First-principles data

compound & symmetry & case & functional & remark & result \\
\hline
wurtzite ZnO & P63mc & Ru on Zn's site, charge +1, spin 5/2, about C3v symmetry & r2SCAN on HSE06 geometries & - & net spin magnetization summed over all O sites 1.21 electrons; net spin magnetization summed over all Ru sites 3.67 electrons; net spin magnetization summed over all Zn sites 0.12 electrons \\
alpha-quartz silicon(IV) oxide & P3$_{2}$21 & oxygen vacancy ($\mathrm{V_{O}}$), defect charge -1, electron spin 1/2, point symmetry ~C1 & r2SCAN on HSE06 geometries & a lower, rearranged state exists & net spin magnetization summed over all O sites 0.32 electrons; net spin magnetization summed over all Si sites 0.68 electrons \\
baddeleyite (zirconium(IV) oxide) & - & zirconium self-interstitial ($\mathrm{Zr_{i}}$), defect charge -1, electron spin 1/2, point symmetry ~C1 & r2SCAN on HSE06 geometries & - & net spin magnetization summed over all O sites 0.25 electrons; net spin magnetization summed over all Zr sites 0.75 electrons \\
rutile (titanium(IV) oxide) & - & tungsten at the titanium position ($\mathrm{W_{Ti}}$), charge +1, spin 1/2, about D2h symmetry & PBEsol on HSE06 geometries & - & net spin magnetization summed over all O sites 0.12 electrons; net spin magnetization summed over all Ti sites 0.50 electrons; net spin magnetization summed over all W sites 0.38 electrons \\
bixbyite yttrium sesquioxide & - & yttrium vacancy ($\mathrm{V_{Y}}$), defect charge 0, S = 1/2, Y position (6 × O, d$_{avg}$ = 2.28 Å), ~C2 point symmetry & HSE06 & - & net spin magnetization summed over all O sites 1.00 electrons; net spin magnetization summed over all Y sites 0.00 electrons \\